First-principles data

r2SCAN meta-GGA run on SrRuSn3 (I4mm, tetragonal), Al_Sn defect (6-fold site), sublattice concentration 1/15 (remark: doubtful: the cells may differ in a second way, such as a distortion that only some of them made, so their differences needn't come from the stated change) finished: DOS within ~0.4 eV of EF = 0.550 states/eV per atom
r²SCAN+D4 run on In2PAs (P3m1), Si substituting for P (site 3 of 4), 1 in 12 finished: energy of substitution = 1.9 eV
GGA-PBEsol run on SrCu2SiS4 (I-42m), (100) surface, 6.1 Å film finished: ionisation energy = 5.0 eV
r2SCAN meta-GGA run on Cd2Zn5S6Se (R3m), neutral Zn vacancy (site 2 of 5), 42-atom cell (remark: doubtful: the moment doesn't fit the electron count, so bands are partly filled on this k-mesh) finished: total magnetization of the cell = 1.237 Bohr magnetons, maximum site-projected spin moment = 0.245 Bohr magnetons
GGA-PBEsol run on Pd2Au2Bi, (100) thin film, around 14 Å in thickness, indices relative to the ordered structure's axes, outermost Au exchanged for Ag finished: mean nearest-neighbor separation = 2.725 Å, geometric thickness (center to center of the outermost atoms) = 12.99 Å, shortest interatomic distance between a substituted site and the remainder of the film = 2.707 Å
HSE06 hybrid DFT run on Cs3H2F (Immm), (001) surface, 13.0 Å film finished: calculated electronic band gap = 2.9 eV
WC run on Ta4Mo3 (R-3m, rhombohedral), (0001)-oriented surface, film thickness 19.6 Å finished: calculated electronic band gap = 0.0 eV
DFT-LDA run on Ru5Co (R32, rhombohedral), V_Ru^0 defect (next to 2 Co and 10 Ru), 24-atom simulation cell (remark: doubtful) finished: total magnetization of the cell = 0.001 Bohr magnetons
GGA-PBEsol run on NbVO5 (P21/m, monoclinic) (remark: without LO-TO splitting) finished: ω_max(Γ) = 976 1/cm
HSE06 hybrid DFT run on LiFeAl2O6 (C2/m), Co substituting for Fe, 1 in 5 (remark: not the ground state; doubtful: two programs disagree under PBEsol) finished: energy of substitution = 1.6 eV
HSE06 hybrid DFT run on D1a WNi4, (1 0 1)-oriented surface, film thickness 11.9 Å finished: DOS within ~0.2 eV of EF = 0.475 states/eV per atom
r²SCAN+SOC run on NbZn2Ga (P4/mmm, tetragonal), V_Nb^0 defect, 32-atom simulation cell finished: DOS within ~0.4 eV of EF = 0.211 states/eV per atom
GGA-PBEsol run on Ni2Au3CuSn6 (P-31m, trigonal), (11-20)-oriented surface, film thickness 7.2 Å finished: DOS within ~0.2 eV of EF = 0.521 states/eV per atom
r2SCAN meta-GGA run on BaAg2SnS3Se (P1, triclinic), Cl_Se defect, sublattice concentration 1/4 finished: energy of substitution = 0.2 eV
r²SCAN-L run on TiMoAl6 (P4/mmm, tetragonal) finished: DOS within ~0.4 eV of EF = 0.338 states/eV per atom
PET-OMAD-S (machine-learned potential) run on Zr8CN2 (C2/m, monoclinic), (0 1 0)-oriented surface, film thickness 3.8 Å finished: surface energy per unit area = 1.8 J/m^2